DFT results

Calculations on the reaction Ni(tmeda)Cl* → Ni(tmeda)* + Cl* on Ni-terminated δ-Ni2Si(100) (axes b < a < c) (tmeda: tetramethylethylenediamine) with rev-vdW-DF2 yield a Ni-Cl separation at the saddle point for the dissociating bond of 2.65 Å, a magnitude of the imaginary vibrational wavenumber at the saddle point, slab kept rigid of 59 cm⁻¹, a net adsorbate charge at the transition state from Bader analysis of -0.26 e and a ZPE correction to the forward barrier of 0.01 eV. Calculations on the reaction NiCl* → Ni* + Cl* on Al/Ni-terminated NiAl(110) precovered with 6.4 CH per nm² (0.94 nm² cell) with rev-vdW-DF2 (remark: the layer has a lower arrangement that the search missed; counts from the reactant's rearranged layer) yield a Ni-Cl separation at the saddle point for the dissociating bond of 2.80 Å, a magnitude of the imaginary vibrational wavenumber at the saddle point, slab kept rigid of 61 cm⁻¹, a net adsorbate charge at the transition state from Bader analysis of -0.61 e and a ZPE correction to the forward barrier of -0.01 eV.